We ran LDA on monoclinic PbZn2HgSe2Te2 in Cm (remark: without LO-TO splitting) and found that its highest-frequency Γ mode without LO–TO splitting is 222 cm-1. When trigonal InGaPBi in P3m1 is calculated with HSE12s (remark: without LO-TO splitting), the highest-frequency Γ mode without LO–TO splitting is 328 cm-1. When NaAu2PSe4 in I222 (at 1.5 GPa) is calculated with SOGGA (remark: without LO-TO splitting), the highest-frequency Γ mode without LO–TO splitting is 421 cm-1. When monoclinic YScIn2N4 in C2/m ((001)-plane biaxial strain: +2.4%) is calculated with r²SCAN (remark: without LO-TO splitting), the highest-frequency Γ mode without LO–TO splitting is 599 cm-1. We ran PET-OMat-S (machine-learned potential) on orthorhombic Mg2CdSc6Hg3 in Cmmm (using the Mg2CdSc6Zn3 cell parameters) (remark: without LO-TO splitting) and found that its highest-frequency Γ mode without LO–TO splitting is 288 cm-1. When Al2AgCu5 in P4/mmm is calculated with PET-OMat-S (machine-learned potential) (remark: without LO-TO splitting), the highest-frequency Γ mode without LO–TO splitting is 282 cm-1. We ran PET-MAD-S 1.6 (machine-learned potential) on orthorhombic Rh2Zr3Cd in Fmmm (using the Rh2CdIn3 cell parameters) (remark: without LO-TO splitting) and found that its highest-frequency Γ mode without LO–TO splitting is 238 cm-1. When Sc4AsP2Te in Cmmm is calculated with HISS (remark: without LO-TO splitting), the highest-frequency Γ mode without LO–TO splitting is 314 cm-1. We ran PBEsol on tetragonal Li6S2Se in I4/mmm ((001)-plane biaxial strain: -0.75%) (remark: without LO-TO splitting) and found that its highest-frequency Γ mode without LO–TO splitting is 482 cm-1. We ran HSE06 on trigonal Lu3TeS2 in P-3m1 (remark: without LO-TO splitting) and found that its highest-frequency Γ mode without LO–TO splitting is 293 cm-1. When Ga3BP4 in Amm2 is calculated with PBEsol (remark: without LO-TO splitting), the highest-frequency Γ mode without LO–TO splitting is 614 cm-1. When trigonal BaAl2Si2 in P-3m1 is calculated with PBEsol (remark: without LO-TO splitting), the highest-frequency Γ mode without LO–TO splitting is 358 cm-1.